First-principles data

Calculations on Zn-exchanged Ga-FER zeolite with 0 Ge with r2SCAN-D4 yield a binding energy of CO of 63.9 kJ mol⁻¹, a binding energy of CO₂ of 64.4 kJ mol⁻¹, a density ρ of 2.07 g/cm^3 and a diameter of the largest free sphere (D_f) of 3.4 angstrom.